Calculated properties

We ran EAM (force field) on A15 Mo3Al (Pm-3n) (at 12 GPa) and found that its V/N is 16 Å³ per atom.
We ran LAK on B2 ScAg (Pm-3m, cubic) and found that its bulk modulus K is 81 GPa.